Calculated properties

At the derived from HSE06, and from the study of a defect (r2SCAN+rVV10, against HSE06's band edges) level, a F(O) center in arsenolite (As4O6) (space group Fd-3m) shows a formation energy of the ionised donor at the conduction-band bottom of 3.49 eV.